First-principles data

crystal; space group; case; theory; remark; result
zinc-blende Ge0.5Si0.5; -; point defect Be(Ge), ordered model, charge -2, no free-carrier scattering; HSE06 (partly with r2SCAN force constants) + T-matrix and Boltzmann transport; "the same calculation in r2SCAN missed its lab check on dopants that give free carriers; from a small supercell, whose images affect the defect strongly; the real, disordered material conducts heat much less well"; "number density of defects degrading the 300 K lattice thermal conductivity by 10% 1.4e+19 cm^-3; number density of defects degrading the 300 K lattice thermal conductivity by 50% 1.8e+20 cm^-3"
HfZrO4; Cmmm; Mg on Hf's site; r2SCAN with HSE06 band edges + a polaron self-interaction correction; -; "zero-phonon line energy E_ZPL for capture of an electron by the defect with charge -1 4.35 eV; Franck–Condon shift for electron capture at charge -1 1.47 eV; mean phonon energy of the q → q − 1 electron-capture transition with q = -1 51 meV; lower bound on the Huang–Rhys factor S for electron capture in charge state -1 29.1; classical NMP barrier (e⁻ capture, initial charge state -1) 1.41 eV; emission bandwidth at 300 K for electron capture by a center of charge -1 0.74 eV"
In-Ga-Zn oxide (amorphous, 1:1:4 metal atomic ratio); -; "O vacancy (charge +1; the missing O was bonded to 1 Ga and 2 Zn; nearest metals Zn at 1.8 Å, Ga at 1.9 Å, Zn at 2.3 Å, Zn at 3.5 Å and Zn at 3.6 Å)"; HSE06 on r2SCAN geometries; "not checked against measurements; a learned potential made the glass; this form is never the stable one in HSE06"; "root-mean-square width of the entire electron spin resonance spectrum arising from indium, gallium and hydrogen hyperfine interactions 40.5 mT; standard deviation of the full EPR spectrum due to In, Ga and H hyperfine splittings excluding the largest-contributing nucleus 6.6 mT; spin PR (fraction of the ~160-atom supercell) 0.046"
aqueous conversion of [Cu(NH2OH)2(H2O)4]²⁺ (octahedral, doublet, ligand bound by 1 O on N and 1 amine N, protonated at O on N and amine N) to [Cu(NH2OH)2(H2O)4]²⁺ (octahedral, doublet, ligand bound by 2 amine N, protonated at O on N ×2); -; ligand, in any protonation state: hydroxylamine; r2SCAN-D4/SMD//B3LYP-D4 with no outer waters; not checked against measurements; Gibbs energy change under standard-state conditions at 25 °C 5.0 kJ mol⁻¹
h-boron nitride; -; point defect Fe(i); DD-RSH-CAM; -; "nearest-neighbour distance dNN of Fe (neighbour: N), charge +2 2.24 Å; nearest-neighbour distance dNN of Fe (neighbour: N), charge +1 2.28 Å; nearest-neighbour distance dNN of Fe (neighbour: B), charge 0 2.25 Å; nearest-neighbour distance dNN of Fe (neighbour: B), charge -1 2.11 Å"
a rearranged form of amorphous InGaZnO4 with OH, after adsorbing 5.2 HF per nm²; -; 1.16 nm² cell; HSE06//r2SCAN+rVV10; "a rebuilt layer, which a real surface needn't reach; one patch of a glass that a learned potential made"; "E_VBM − E_vac for the upper half of the slab -8.10 eV; conduction band minimum of the slab's upper half relative to vacuum -3.87 eV"
(001) surface of SnF4; -; reaction Sn* + 4 F* + 2 SiCl4(g) → Sn vacancy + SnF2Cl2(g) + 2 SiFCl3(g) at a top Sn atom (originally bonded to 6 F), 1.65 nm² cell; ωB97M-V//r2SCAN+rVV10; r2SCAN+rVV10 missed its lab check on which materials etch; energy change of the overall reaction per etched atom 2.41 eV
4H-SiC; P63mc; interstitial Au, net spin 1 μB at charge +2 and 0 μB at charge +1, in a metastable form at charge +1; DFT (r2SCAN); such barriers missed their lab check, and real ones can be far lower; "height of the crossing point above the initial-state minimum in the configuration coordinate diagram, hole capture at q = +1 0.01 eV; Marcus hole-capture barrier, q = +1 0.01 eV"
wurtzite Al0.75Sc0.25N alloyed with Y at 12.5% of the cation sites; -; stress-free, one quasi-random Al30Sc12Y6N48 cell; r2SCAN+rVV10; -; "average volume per cation 24.02 Å³; ratio of lattice constants c/a 1.514; average internal cell parameter u, in units of c 0.3992"
the gas-phase dissociative electron attachment e⁻ + VOF → VF + O⁻; -; -; ωB97M-V//ωB97X-D3(BJ); "not checked against measurements; unsure, as CCSD(T) disagrees"; Eth (thermochemical, 0 K) 4.81 eV
atomic H adsorbed on Ru(0001) precovered with 2.5 (Cp) per nm²; -; 1.59 nm² cell; rev-vdW-DF2; -; d_min(H–Ru), adsorbate H to surface Ru 1.91 Å
tetragonal (P42/nmc) Hf0.5Zr0.5O2 with La on 12.5% of the cation sites and compensating vacancies on 3.12% of the O sites; -; clamped to the polar phase's (001) plane at -2% biaxial strain, in its own lowest orientation, one quasi-random Hf14Zr14La4O62 cell; DFT (LDA); "the same calculation in r2SCAN+rVV10 missed its lab check; the tetragonal cell is distorted, and is tetragonal only on average"; "tr(ε^S)/3 (static, relative) 29.7; out-of-plane static dielectric constant at fixed strain, with the fourfold axis along the film normal 29.0; lowest principal low-frequency permittivity at constant strain, electronic plus ionic 27.3; intermediate principal value of the clamped static dielectric tensor 29.7; ε_max^S (static, largest principal value) 32.2"